First-principles data

## amorphous SiO2 with 4.1 OH per nm², reaction C2H2N3* + H* → triazole at a full inhibitor layer of 1,2,4-triazole (bound by triazole + OH* → C2H2N3* + H2O; 3.4 per nm²), 1.45 nm² cell
HSE06-D3(BJ)//r2SCAN+rVV10 results
remark: r2SCAN+rVV10 missed its lab check on layers' densities and losses; one patch of a glass that a learned potential made; the slab has a lower form
ΔE$_{rxn}$ to the separated products: 1.97 eV

## reaction star-C4* → CCC* + C* on Al/Sc-terminated Al3Sc(111), star-C4: three bare carbon atoms around a fourth
RPBE//rev-vdW-DF2 results
remark: not checked against measurements; an adsorbed atom has sunk below the surface
Δ$_{r}$E for separately adsorbed species: -0.30 eV

## clean (0001) facet of Ru, reaction [C4H9S]* + MoO2Cl2 → Cl* + [C4H9S]MoO2Cl* at a full inhibitor layer of butanethiol (bound by BuSH → C4H9S* + ½ H2; 5.7 per nm²), less one molecule per cell,, 1.57 nm² supercell
r2SCAN+rVV10 results
remark: not checked against measurements
reaction energy to the adsorbed products, relative to the separated reactants: -2.97 eV

## bare Mo(110), reaction MoO2Cl2 → MoO2Cl* + Cl* at a full inhibitor layer of butylamine (bound by BuNH2 → C4H10N* + ½ H2; 5.9 per nm²), 1.54 nm² cell
optB88-vdW//r2SCAN+rVV10 results
remark: not checked against measurements; the inhibitors move aside, over an unknown barrier
reaction energy to the adsorbed products, relative to the separated reactants: -2.30 eV

## the reaction O2* → 2 O* on Ir(111)
rev-vdW-DF2 results
remark: not checked against measurements
Δ$_{r}$E for separately adsorbed species: -2.37 eV

## the reaction SiBrCl2* → SiCl2* + Br* on Si/Ti-terminated C54-TiSi2(131) (axes a < b < c)
r2SCAN+rVV10//rev-vdW-DF2 results
remark: not checked against measurements
Δ$_{r}$E for separately adsorbed species: -1.31 eV

## reaction Co(Me-amd)* → Co(CH3NC(CH3)NCH2)* + H* on Co(0001), Me-amd: N,N'-dimethylacetamidinate
r2SCAN+rVV10//rev-vdW-DF2 results
remark: this method puts whole depositions too far uphill
Δ$_{r}$E for separately adsorbed species: -0.39 eV

## cleavage of fluorine from surface-bound SiF$_{3}$I, with SiF$_{2}$I and F both staying adsorbed, on tetragonal MoSi$_{2}$(112) terminated by silicon
optB88-vdW//rev-vdW-DF2 results
remark: not checked against measurements
Δ$_{r}$E for separately adsorbed species: -1.10 eV

## CH$_{2}$C* → CH$_{2}$* + C* on Ru/Si-terminated RuSi(110) (CsCl structure)
RPBE//rev-vdW-DF2 results
remark: not checked against measurements
Δ$_{r}$E for separately adsorbed species: 1.60 eV

## dissociation step *CH$_{2}$C(O)CHNC → *CH$_{2}$C(CH)O + *CN on the (111) facet of Cu
r2SCAN+rVV10//rev-vdW-DF2 results
remark: not checked against measurements
Δ$_{r}$E for separately adsorbed species: 0.28 eV

## bare W(110), reaction Hf(OiPr)4 → C12H27HfO4* + H* (by C-H scission; Hf(OiPr)4 = tetraisopropoxohafnium) at a full inhibitor layer of butanethiol (bound by BuSH → C4H9* + S* + ½ H2; 2.7 per nm²), 1.48 nm² cell
rev-vdW-DF2//r2SCAN+rVV10 results
remark: not checked against measurements
reaction energy to the adsorbed products, relative to the separated reactants: -0.65 eV

## the reaction Ru(tmm)(CO)3* → Ru(CO)3* + tmm* on Al-terminated RuAl(100), tmm: trimethylenemethane
optB88-vdW//rev-vdW-DF2 results
remark: this method puts whole depositions too far uphill
Δ$_{r}$E for separately adsorbed species: -2.75 eV

## loss of one H atom from adsorbed CH$_{2}$N to the surface, forming HCN* and H*, on Si-terminated NiSi$_{2}$(111)
rev-vdW-DF2 results
remark: not checked against measurements
Δ$_{r}$E for separately adsorbed species: 0.51 eV

## the reaction acac* + NH3* → Hacac* + NH2* on Ni(111), Hacac: acetylacetone (enol), acac: acetylacetonate
rev-vdW-DF2 results
remark: not checked against measurements
Δ$_{r}$E for separately adsorbed species: 0.49 eV

## (111)-oriented silver with a clean surface, etch step NF3(g) → F (on 3 Ag) + NF2 (near the surface, with no covalent bond to it) (NF3 breaking its N-F bond), 1.15 nm² surface cell
rev-vdW-DF2//r2SCAN+rVV10 results
remark: not checked against measurements; the path was followed in a higher electronic state
product energy with respect to the separated reactants: -0.90 eV

## reaction MoCp2* → Mo(cyclo[CCHCHCHCH])(Cp)* + H* on Si-terminated Mo3Si(110)
RPBE//rev-vdW-DF2 results
remark: this method puts whole depositions too far uphill
Δ$_{r}$E for separately adsorbed species: -0.83 eV

## reaction SiHCl2* → SiHCl* + Cl* on Si-terminated ZrSi2(021) (axes c < a < b)
rev-vdW-DF2 results
remark: not checked against measurements
Δ$_{r}$E for separately adsorbed species: -0.60 eV

## reaction Al(N(CH3)2)I2* → AlI2* + N(CH3)2* on Al-terminated θ-CuAl2(001)
rev-vdW-DF2 results
remark: this method puts whole depositions too far uphill
Δ$_{r}$E for separately adsorbed species: 0.29 eV

## Si$_{3}$N$_{4}$ (amorphous), reaction Si-N + H2S → Si-SH + H-N of one molecule with one Si-N bond, for one representative 1.81 Å Si–N bond, attacked Si coordinated by 4 N, leaving N by 3 Si, at 114° and 125° to the breaking bond
r2SCAN+rVV10 results
remark: this method missed its lab check on reaction energies; a learned potential made the glass; other bonds change too
ΔE$_{rxn}$ (vs. free molecule + empty glass, negative = favourable): 3.91 eV

## HfSiO$_{4}$ (amorphous), reaction Si-O + H2O → Si-OH + H-O of one molecule with one Si-O bond, one typical bond, r(Si–O) = 1.61 Å, CN(attacked Si) = 4 O, CN(leaving O) = 1 Si + 2 Hf, θ at O = 96°, 159° relative to the bond
r2SCAN+rVV10 results
remark: this method missed its lab check on reaction energies; a learned potential made the glass; other bonds change too; the search is unsure in glasses with a metal; the attacked bond doesn't fully break
ΔE$_{rxn}$ (vs. free molecule + empty glass, negative = favourable): -0.01 eV

## reaction Ta(N(CH3)2)4(NH)* → Ta(N(CH3)2)4N* + H* on N-terminated ε-TaN(10-11)
rev-vdW-DF2 results
remark: this method puts whole depositions too far uphill
Δ$_{r}$E for separately adsorbed species: -0.98 eV

## otherwise H-covered Si(001)-2×1, reaction AsH2* + H* → AsH* + H2(g) (elimination from an adsorbed fragment; the group's H leaves with the other site's H) at the two atoms of one dimer (Ge-AsH2 and Ge-H), 2.36 nm² cell
HSE06-D3(BJ)//r2SCAN+rVV10 results
remark: not checked against measurements; its electronic state is in doubt; the path's product lies well above the lowest
ΔE$_{rxn}$ (separated products): 1.84 eV
ΔE$_{des}$ of the gaseous product: 0.05 eV

## a-Ta$_{2}$O$_{5}$ (4.7 OH/nm²), reaction [C4H9O3P]H* + MoCl5 → [C4H9O3P]MoCl4* + HCl at a full inhibitor layer of butylphosphonic acid (bound by BuPO3H2 + OH* → PC4H10O3* + H2O; 4.7 per nm²), less one molecule per cell,, 1.27 nm² supercell
r2SCAN+rVV10 results
remark: not checked against measurements; a chelated product may be lower; one patch of a glass that a learned potential made; the reference layer relaxed to a lower form; the separated products may be too high; the slab has a lower form
overall reaction energy, separated reactants to separated products: -0.27 eV

## hydrogenated amorphous silicon carbonitride (a-SiCN:H, 39 at.% H, Si$_{36}$N$_{22}$C$_{28}$H$_{54}$ cell), reaction Si-H + H2S → Si-SH + H2 of one molecule with one Si-H bond, at one 1.49 Å bond picked as typical, with the attacked Si bonded to H at 1.49, N at 1.73, N at 1.78 and C at 1.95 Å, and the leaving H to 1 Si
rev-vdW-DF2 on r2SCAN+rVV10 geometries results
remark: the same calculation in r2SCAN+rVV10 missed its lab check on reaction energies; the glass is a bond-switching model
reaction energy E$_{rxn}$ (w.r.t. the isolated molecule and bare glass, by-product outgassed, negative if downhill): -0.07 eV